Computed values

## defect complex of Mg_Ga and H near the interface of amorphous HfO₂ on amorphous InGa₃Zn₂O₈, 2.9 Å deep in a-InGa₃Zn₂O₈, measured from interface 1
HSE06 hybrid DFT results
remark: one site in one model; a metastable level; involves a charge at which the stack's own anions bond to each other; its depth differs with its charge; this method missed its lab check
transition level above valence band of amorphous InGa3Zn2O8 (+2/+1): 1.38 eV

## O_i point defect near the interface of a-Al₂O₃ on a-InGa₃Zn₂O₈, 1.9 Å into the amorphous InGa3Zn2O8 from interface 1, bonded to 2 Ga + 1 Zn at charge +1, bonded to 1 Ga + 1 In + 1 Zn at charge -2
HSE06 hybrid DFT results
remark: one site in one model; the defect moves or rebonds away from this site; this method missed its lab check
transition level above valence band of amorphous InGa3Zn2O8 (+1/0): 1.63 eV
transition level below conduction band of amorphous InGa3Zn2O8 (+1/0): 1.23 eV
transition level above valence band of amorphous Al2O3 (+1/0): 1.38 eV
transition level below conduction band of amorphous Al2O3 (+1/0): 4.06 eV